| compound | symmetry | case | method | remark | result | measured |
|---|---|---|---|---|---|---|
| Ra₂IBr₇ | P1, No. 1 | - | PET-MAD-S 1.6 (machine-learned potential) | - | volume 36.6 Å^3/atom | - |
| TaRh7 | Fm-3m | Ir substituting for Rh (next to 12 Rh), 1 in 28 | OFR2 | doubtful: it includes the strain energy of another functional's geometry | substitution energy E_sub -0.15 eV | - |
| RhAl₃ | P6₃/mmc, No. 194 | (112̄0) facet, 8.5 Å film | MS0 | doubtful: it includes the strain energy of another functional's geometry | surface energy per unit area 1.36 J/m2 | - |
| ScTi₂Fe₃ | P4/mmm, No. 123 | substitutional Ta impurity at the Ti site (Ta(Ti)), 1 in 8 | GGA-PBEsol | - | substitution energy E_sub -0.04 eV | - |
| Y₁₀Ga₃As₃ | P6̄2m, No. 189 | - | MACE-MPA-0 (machine-learned potential) | - | Hill shear modulus 38.48 GPa; E_Hill 95.34 GPa; elastic stiffness constant C11 124.4 GPa; elastic stiffness constant C12 48.04 GPa; elastic stiffness constant C13 28.84 GPa; elastic stiffness constant C33 96.53 GPa | - |
| YFBr₂ | Immm, No. 71 | ultrathin sheet, 4 layers | HSE06+D3 | - | theoretical band gap 4.94 eV | - |
| Hf₅Se₆Te₄ | - | ultrathin sheet | BEEF-vdW | - | ionisation energy 5.17 eV | - |
| NdCoSi₃ | I4mm, No. 107 | substitutional Gd impurity at the Nd site (Gd(Nd)), 1 in 5 | GGA-PBEsol | - | substitution energy E_sub -0.04 eV | - |
| Na₂BeGeSe₄ | I4̄, No. 82 | substitutional Al impurity at the Ge site (Al(Ge)), 1 in 4 | PBEsol+D3(BJ) | doubtful: it includes the strain energy of another functional's geometry | substitution energy E_sub -0.32 eV | - |
| RuCu5 | C2/m | - | HSE | - | theoretical band gap 0.00 eV | - |
| Rh3Cu7 | C2/m | - | GGA-PBEsol | - | heat of formation 0.07 eV per atom | - |
| Pd₂AgSn | Fm3̄m, No. 225 | (110) facet, 9.0 Å film | r²SCAN | - | mean nearest-neighbor separation 2.747 Å; film thickness t from the outermost nuclear positions 7.106 Å; minimum interatomic distance 2.711 Å | - |
| BaAl2Ga2O7 | P63/m | - | HSE | - | volume 12.2 Å^3/atom | - |
| La₂NiGa₆ | Fm3̄m, No. 225 | (111) facet, 15.3 Å film | HSE | - | density of states within about 0.2 eV of the Fermi energy 0.284 states/eV per atom | - |
| Ir₅Ge₇ | I4mm, No. 107 | neutral Ge-on-Ir antisite defect (Ge(Ir)) (10-fold site), 36-atom cell, Ge-rich | rev-vdW-DF2 | doubtful: it includes the strain energy of another functional's geometry | E_f 0.99 eV | - |
| Rh₃Ni | Pmmm, No. 47 | - | PET-OMat-S (machine-learned potential) | without LO-TO splitting | highest Γ-point phonon frequency 232 cm^-1 | - |
| InAl₄PSb₄ | I4̄, No. 82 | (100) facet, 19.2 Å film | HSE | - | theoretical band gap 1.09 eV | - |
| Mg₂AuGaSe₄ | I4̄2m, No. 121 | (100) facet, 5.9 Å film | HSE | - | ionisation energy 6.54 eV | - |
| EuAu₂Ge₂ | I4/mmm, No. 139 | - | LDA+U+SOC | - | density of states within about 0.4 eV of the Fermi energy 0.345 states/eV per atom; highest spin magnetic moment among all atomic sites 6.690 Bohr magnetons; largest absolute orbital contribution to an atom's magnetic moment 0.040 Bohr magnetons | - |
| VAu5 | P2/m | - | PBEsol+DMFT | - | largest paramagnetic-state d-shell local moment at long times 3.159 Bohr magnetons; largest unscreened (instantaneous) d-shell local moment 3.357 Bohr magnetons | - |
| Pd5Ag4Zn | P4/mmm | - | MS-PBEl | - | density of states within about 0.4 eV of the Fermi energy 0.508 states/eV per atom | - |
| Sr2ScTiO6 | C2/m | neutral O interstitial, 30-atom cell, from the pure elements | WC | doubtful: it includes the strain energy of another functional's geometry | E_f 0.39 eV | - |
| Ti₂Ir₂Sn | P4/mbm, No. 127 | - | rMS-RPBEl | - | density of states within about 0.4 eV of the Fermi energy 0.401 states/eV per atom | - |
| Ti₃Pt₃GeSi₂ | Imm2, No. 44 | - | HISS | - | theoretical widest DOS gap near the Fermi level EF 1.828 eV; theoretical occupied-unoccupied gap 1.828 eV | - |
| Mg₄Pd₅Cu | P4/mmm, No. 123 | substitutional Ag impurity at the Pd site (Ag(Pd)) (next to 4 Cu, 4 Mg and 6 Pd), 1 in 20 | GGA-PBEsol | - | substitution energy E_sub 0.71 eV | - |
| LaBiO₃ | P2₁/c, No. 14 | - | r²SCAN | - | elastic Debye temperature θD 195.1 K | - |
| Sr₂ZnGa₃Al₄ | P4̄m2, No. 115 | substitutional Au impurity at the Ga site (Au(Ga)) (4-fold site), 1 in 12 | HSE | - | substitution energy E_sub -0.63 eV | - |
| Ti₆CSb | R3̄, No. 148 | substitutional Sn impurity at the Sb site (Sn(Sb)), 1 in 4 | r²SCAN | - | substitution energy E_sub 0.44 eV | - |
| CdSe | P4₂/mnm, No. 136 | - | GGA-PBEsol | - | heat of formation -0.53 eV per atom | CdSe (α, P63mc): formation enthalpy = -136.4 kJ/mol (298.15 K, emf) |
| RuCo₄Ni₂ | I4mm, No. 107 | (100) facet, 3.8 Å film | r²SCAN | - | density of states within about 0.2 eV of the Fermi energy 1.004 states/eV per atom; spin polarization near the Fermi level -61.51 %; highest spin magnetic moment among all atomic sites 2.124 Bohr magnetons | - |
| ScZr₄Cu | P4/mmm, No. 123 | - | rMS-RPBEl | - | theoretical band gap 0.00 eV | - |
| Ru₂Si | C2/m, No. 12 | (100) facet, 14.6 Å film | HSE | doubtful: it includes the strain energy of another functional's geometry | surface energy per unit area 2.97 J/m2 | - |